Calculated properties

HSE06, on the structure from r2SCAN, of the electrons alone, at long wavelengths gives LiGd3W3SiO16 (space group P-4, #81) a refractive index n of 1.946 and a birefringence magnitude of 0.061.

HSE06 predicts that MgAl2Se4 (space group R-3m, #166) has a calculated bandgap energy of 2.0 eV.

r2SCAN+U gives Nd2Cu2O5 (space group Pbam) (remark: 4f moments left out) a maximum on-site magnetic moment of 0.61 Bohr magnetons, a μ_0M of 0.00 T and an E(lowest non-FM order) − E(FM) of -124.1 meV per magnetic atom.

r²SCAN predicts that the (012) face of B2CN (space group Pmma, #51) has an electron work function of 3.7 eV.

AMSET without the carriers' screening of phonons (r2SCAN's bands fitted to HSE06's, with spin-orbit coupling) predicts that Cu2CdSiTeSe3 (space group Cm, #8) has an AMSET-calculated hole mobility μ_h at room temperature of 94 cm2/V·s, a maximum p-type power factor at room temperature from AMSET of 11.3 μW/(cm K²), an AMSET thermopower at room temperature for 10¹⁹ cm⁻³ hole doping of 242 μV/K, a maximum p-type thermoelectric figure of merit at room temperature (assumed κ_L) of 0.20, a hole mobility μ_h at room temperature along the second-highest-mobility axis (AMSET) of 118 cm2/V·s and a hole POP scattering rate at room temperature (undoped crystal) of 35.9 per ps.

r²SCAN predicts that BaSr3Zn4Sn19 (space group R3m, #160) has a ΔH_f of -0.2 eV per atom.

r²SCAN gives Cs3CdGaS4 (space group P212121) (temperature: 300) a lattice contribution to the thermal conductivity at room temperature, maximized over direction (Boltzmann equation, r2SCAN functional) of 0.48 W m⁻¹ K⁻¹, a Tr(κ_L)/3 of the isotopically pure material at room temperature (BTE, r2SCAN functional) of 0.33 W m⁻¹ K⁻¹, a fractional four-phonon contribution to the inverse lifetime of heat-carrying phonons at room temperature from Boltzmann transport theory at the r2SCAN level of 13.1 %, a phonon mean-free-path at a normalised accumulated thermal conductivity of 0.5 at room temperature (Peierls–Boltzmann equation, r²SCAN) of 4.9 nm, a lattice contribution to the thermal conductivity along a at room temperature (Boltzmann transport, r2SCAN functional) of 0.24 W m⁻¹ K⁻¹ and a lattice thermal conductivity along the b axis at room temperature (BTE, r2SCAN) of 0.48 W m⁻¹ K⁻¹.

r2SCAN+rVV10 gives Th2Sn5N2 (space group I4/mmm, #139) a magnetic moment of 0.0 μB/atom.

Eliashberg theory (on r2SCAN's linear response, with PBEsol's spin-orbit correction) predicts that WH2 (space group P6_3mc, #186) (spin-orbit: if heavy) has a clean-limit coherence length (r2SCAN, with any SOC correction) of 330 nm, a relative spread of the superconducting gap over the Fermi surface (r2SCAN, with any SOC correction) of 20 % and a λ × mean-squared phonon energy from r2SCAN (SOC correction included, if any) of 1374 meV².

r²SCAN gives TiSn6O8 (space group P2_1/c, #14) a ΔH_f of -1.7 eV per atom.

the bands' velocities (r2SCAN, with PBEsol's spin-orbit correction) gives hexagonal WC (space group P-6m2) a Drude plasma energy at the r2SCAN level, with any correction for the spin-orbit interaction of 2.87 eV.

r²SCAN gives the (210) face of Ru2AlSi (space group Fm-3m, #225) an electron work function of 4.3 eV.